Calculated properties

1. IrIn<sub>6</sub>Si<sub>2</sub>O<sub>8</sub> (space group #225): SevenNet-0 (machine-learned potential) longitudinal sound speed in the polycrystalline material 4.185 km s⁻¹, transverse acoustic velocity v<sub>T</sub> in polycrystalline form 1.817 km s⁻¹, Θ<sub>D</sub> (elastic) 244.2 K
2. rock salt vanadium monocarbide: GFN1-xTB (tight binding) longitudinal sound speed in the polycrystalline material 7.830 km s⁻¹, transverse acoustic velocity v<sub>T</sub> in polycrystalline form 4.376 km s⁻¹, Θ<sub>D</sub> (elastic) 703.1 K
3. RbAu (space group Pm-3m), on the lattice of CsAu: PET-OMat-S (machine-learned potential) longitudinal sound speed in the polycrystalline material 1.502 km s⁻¹, transverse acoustic velocity v<sub>T</sub> in polycrystalline form 0.911 km s⁻¹, Θ<sub>D</sub> (elastic) 86.37 K
4. fcc elemental iron (space group #225): EAM (force field) (remark: not the ground state) longitudinal sound speed in the polycrystalline material 3.000 km s⁻¹, transverse acoustic velocity v<sub>T</sub> in polycrystalline form 1.278 km s⁻¹, Θ<sub>D</sub> (elastic) 186.6 K; vs experiment: Fe (Im-3m): longitudinal speed of sound = 5920 m/s, or 5.92 km/s (acoustic wave velocities); Fe (cubic): transverse speed of sound = 3.23 km/s (0 K); Fe (phase not stated): Debye temperature = 467 K (calorimetric, approximate high-temperature limit)
5. cadmium zinc indium oxide CdZnIn<sub>4</sub>O<sub>8</sub> (space group #216): MACE-MPA-0 (machine-learned potential) longitudinal sound speed in the polycrystalline material 5.476 km s⁻¹, transverse acoustic velocity v<sub>T</sub> in polycrystalline form 2.747 km s⁻¹, Θ<sub>D</sub> (elastic) 381.9 K
6. PbSnO3 (space group Pm-3m), at 20 GPa: CHGNet 0.3.0 (machine-learned potential) longitudinal sound speed in the polycrystalline material 5.830 km s⁻¹, transverse acoustic velocity v<sub>T</sub> in polycrystalline form 2.610 km s⁻¹, Θ<sub>D</sub> (elastic) 375.8 K
7. L12 MnZn3 (space group Pm-3m), on the lattice of TiZn3: SevenNet-l3i5 (machine-learned potential) longitudinal sound speed in the polycrystalline material 3.373 km s⁻¹, transverse acoustic velocity v<sub>T</sub> in polycrystalline form 1.551 km s⁻¹, Θ<sub>D</sub> (elastic) 210.4 K
8. Ge<sub>5</sub>Si<sub>9</sub> (space group #8): GFN1-xTB (tight binding) longitudinal sound speed in the polycrystalline material 6.487 km s⁻¹, transverse acoustic velocity v<sub>T</sub> in polycrystalline form 3.603 km s⁻¹, Θ<sub>D</sub> (elastic) 421.2 K
9. B2 ruthenium monoaluminide: MACE-MPA-0 (machine-learned potential) longitudinal sound speed in the polycrystalline material 6.707 km s⁻¹, transverse acoustic velocity v<sub>T</sub> in polycrystalline form 3.932 km s⁻¹, Θ<sub>D</sub> (elastic) 543.3 K
10. rock salt scandium mononitride (space group #225): DFT (LDA) longitudinal sound speed in the polycrystalline material 10.22 km s⁻¹, transverse acoustic velocity v<sub>T</sub> in polycrystalline form 6.309 km s⁻¹, Θ<sub>D</sub> (elastic) 934.7 K; vs experiment: Debye temperature = 721 K
11. GaP (gallium(III) phosphide) (space group #216), on the lattice of InP: DFT-PBE longitudinal sound speed in the polycrystalline material 4.423 km s⁻¹, transverse acoustic velocity v<sub>T</sub> in polycrystalline form 3.205 km s⁻¹, Θ<sub>D</sub> (elastic) 345.8 K; vs experiment: unstrained GaP (sphalerite, F-43m): Debye temperature = 446 K
12. NaCl-type lanthanum monoselenide: PET-OMAD-S (machine-learned potential) longitudinal sound speed in the polycrystalline material 4.085 km s⁻¹, transverse acoustic velocity v<sub>T</sub> in polycrystalline form 1.688 km s⁻¹, Θ<sub>D</sub> (elastic) 188.9 K; vs experiment: Debye temperature = 231 K (NaCl type, calorimetric, from specific heat at helium temperatures)
13. intermetallic CoFe (space group #221): SevenNet-l3i5 (machine-learned potential) longitudinal sound speed in the polycrystalline material 3.728 km s⁻¹, transverse acoustic velocity v<sub>T</sub> in polycrystalline form 2.081 km s⁻¹, Θ<sub>D</sub> (elastic) 305.8 K
14. LuIn3 (space group Pm-3m), on the lattice of LaIn3: DFT-PBEsol longitudinal sound speed in the polycrystalline material 2.588 km s⁻¹, transverse acoustic velocity v<sub>T</sub> in polycrystalline form 1.379 km s⁻¹, Θ<sub>D</sub> (elastic) 154.7 K; vs experiment: unstrained LuIn3 (Pm-3m): Debye temperature = 151 K (single crystal, Grüneisen-Bloch fit to resistivity)
15. intermetallic MnFePd<sub>6</sub> (space group #225): SevenNet-l3i5 (machine-learned potential) longitudinal sound speed in the polycrystalline material 4.978 km s⁻¹, transverse acoustic velocity v<sub>T</sub> in polycrystalline form 2.536 km s⁻¹, Θ<sub>D</sub> (elastic) 344.4 K
16. gallium ruthenium carbide GaRu<sub>3</sub>C (space group #221): PET-OMat-S (machine-learned potential) longitudinal sound speed in the polycrystalline material 6.505 km s⁻¹, transverse acoustic velocity v<sub>T</sub> in polycrystalline form 3.654 km s⁻¹, Θ<sub>D</sub> (elastic) 515.1 K
17. K<sub>8</sub>SeS<sub>3</sub> (space group #221): PET-OMat-S (machine-learned potential) longitudinal sound speed in the polycrystalline material 3.837 km s⁻¹, transverse acoustic velocity v<sub>T</sub> in polycrystalline form 2.119 km s⁻¹, Θ<sub>D</sub> (elastic) 213.4 K
18. intermetallic HfCo<sub>2</sub> (space group #227): CHGNet 0.3.0 (machine-learned potential) longitudinal sound speed in the polycrystalline material 4.191 km s⁻¹, transverse acoustic velocity v<sub>T</sub> in polycrystalline form 1.662 km s⁻¹, Θ<sub>D</sub> (elastic) 235.5 K; vs experiment: Debye temperature = 368 K (from elastic constants)
19. B2 tin monotelluride: DFT-r2SCAN longitudinal sound speed in the polycrystalline material 2.789 km s⁻¹, transverse acoustic velocity v<sub>T</sub> in polycrystalline form 1.154 km s⁻¹, Θ<sub>D</sub> (elastic) 126.0 K; vs experiment: SnTe (Fm-3m): longitudinal speed of sound = 3250 m/s (ultrasonic pulse echo), transverse speed of sound = 1838 m/s; SnTe (rock salt, Fm-3m): Debye temperature = 150 K (300 K)
20. GaAl<sub>2</sub>AsSb<sub>2</sub> (space group #8): DFT-PBEsol longitudinal sound speed in the polycrystalline material 4.723 km s⁻¹, transverse acoustic velocity v<sub>T</sub> in polycrystalline form 2.675 km s⁻¹, Θ<sub>D</sub> (elastic) 296.1 K
21. SrBaZr2O6 (space group Fm-3m): MACE-MPA-0 (machine-learned potential) longitudinal sound speed in the polycrystalline material 6.968 km s⁻¹, transverse acoustic velocity v<sub>T</sub> in polycrystalline form 3.958 km s⁻¹, Θ<sub>D</sub> (elastic) 530.0 K
22. BeTe (beryllium telluride) (space group #216): SevenNet-0 (machine-learned potential) longitudinal sound speed in the polycrystalline material 3.986 km s⁻¹, transverse acoustic velocity v<sub>T</sub> in polycrystalline form 1.813 km s⁻¹, Θ<sub>D</sub> (elastic) 214.7 K
23. Ga<sub>2</sub>Al<sub>2</sub>NP<sub>3</sub> (space group #8): PET-MAD-S 1.6 (machine-learned potential) longitudinal sound speed in the polycrystalline material 7.149 km s⁻¹, transverse acoustic velocity v<sub>T</sub> in polycrystalline form 4.174 km s⁻¹, Θ<sub>D</sub> (elastic) 530.7 K
24. face-centered cubic aluminium: DFT-PBE longitudinal sound speed in the polycrystalline material 6.717 km s⁻¹, transverse acoustic velocity v<sub>T</sub> in polycrystalline form 3.477 km s⁻¹, Θ<sub>D</sub> (elastic) 455.8 K; vs experiment: longitudinal speed of sound = 6320 m/s (acoustic wave velocities), transverse speed of sound = 3.13 km/s (polycrystal, commercial purity foil, ultrasonic velocity), Debye temperature = 428 K (referred to 0 K)